{"formula": "pristine GaN (10-10) facet", "case": "F atom (bonded to C; one of 6 alike) of intact adsorbed hexafluoroacetylacetone (enol), coverage 1.01 per nm²", "xc": "r²SCAN+rVV10", "remark": "at best metastable, as a reacted form is lower", "interatomic distance between bonded F and C atoms [angstrom]": 1.34, "Δz above the uppermost heavy atom of the adsorbate-free surface [angstrom]": 3.4}
{"formula": "Si2Ti", "sg": "Cmcm, no. 63", "case": "Mo(i) migration, axes a < c < b", "xc": "r²SCAN", "Q_Bader(Mo), lowest-energy state [e]": -1.02, "local magnetic moment on Mo in the most stable configuration [Bohr magnetons]": 0, "relaxation volume in the lowest-energy state [Å^3]": 32.7, "nearest molybdenum-silicon separation in the lowest-energy state [angstrom]": 2.27, "nearest molybdenum-titanium separation in the lowest-energy state [angstrom]": 2.68}
{"formula": "diamond(100)-(2×1), with one H on each dimer atom", "case": "etch step (*C)2(*CH)CH + H2O(g) → (*C)2CH(OH) + *CH2 (H2O breaking the C-C dimer bond), 1.01 nm² cell", "xc": "transition-state theory on rev-vdW-DF2//r²SCAN+rVV10", "remark": "r2SCAN+rVV10 missed its lab check on barriers; the saddle may be that of another motion", "log₁₀ of the barrier-crossing rate (s⁻¹ per free site) from the gas phase at 25 °C and 1 Torr": -49.2, "log₁₀ of the barrier-crossing rate (s⁻¹ per free site) from the gas phase at 250 °C and 1 Torr": -26.3, "log₁₀ of the barrier-crossing rate (s⁻¹ per free site) from the gas phase at 600 °C and 1 Torr": -13.9, "log10 of the rate constant in s⁻¹ for reaction from the adsorbed state at 25 °C": -42.8}
{"formula": "gas-phase oxidative addition IrCp + CH3OH → IrH(CH3O)Cp", "xc": "transition-state theory with Eckart tunneling on PW6B95-D3(BJ)//ωB97X-D3(BJ)", "remark": "the same calculation in ωB97M-V missed its lab check on rates; needs a change of spin, so may be far slower; another path, which needs no crossing of spins, may set the rate; overstated, as the saddle lies below the reactants; may be far slower at low pressure; strong spin-orbit coupling is left out", "log10 of the high-pressure-limit rate constant (cm³ molecule⁻¹ s⁻¹) for the singlet pathway at 100 °C": -9.4, "log10 of the high-pressure-limit rate constant (cm³ molecule⁻¹ s⁻¹) for the singlet pathway at 200 °C": -9.4, "log10 of the high-pressure-limit rate constant (cm³ molecule⁻¹ s⁻¹) for the singlet pathway at 300 °C": -9.7, "log10 of the high-pressure-limit rate constant (cm³ molecule⁻¹ s⁻¹) for the singlet pathway at 400 °C": -10.3}
{"formula": "the gas-phase dissociation Ge(iPr)Cl3 → GeCl3 + iPr", "xc": "CCSD(T)//ωB97X-D3(BJ)", "remark": "not checked against measurements", "bond strength (BDE, 0 K) [eV]": 3.30}
{"formula": "Al-substituting P at the [001] symmetric tilt Σ5 (210) grain boundary in CsCl-type NiAl", "case": "substituting for Al 2.1 Å from the boundary plane, one solute atom per 0.73 nm²", "xc": "r²SCAN", "remark": "not checked against measurements", "E_seg relative to a substitutional site in bulk NiAl (negative if bound) [eV]": -0.61}
{"formula": "(100)-oriented HfF4 surface", "case": "ligand transfer F* + WCl6 → Cl* + WFCl5, which hands Cl to a top Hf atom (originally bonded to 6 F), 1.52 nm² cell", "xc": "ωB97M-V//r²SCAN+rVV10", "remark": "not checked against measurements", "ΔE_min of the bound states found relative to the separated reactants [eV]": -1.10, "ΔE (most strongly bound state found → separated products) [eV]": 1.04}
{"formula": "Si–Si bond rupture by HF in an aqueous medium for silicon modeled as SiH3-SiH3", "case": "2 further explicit waters, etchant at 1 mol/L, associative path", "xc": "LC-ωPBE-D3(BJ)/SMD//B3LYP-D4", "remark": "this method missed its lab check", "Gibbs energy of activation at 25 °C taken as the largest increase from the reactants or any preceding minimum [kJ mol⁻¹]": 124.6, "common logarithm of the transition-state theory (TST) rate per bond per second in 1 molar etchant at 25 °C": -9.0}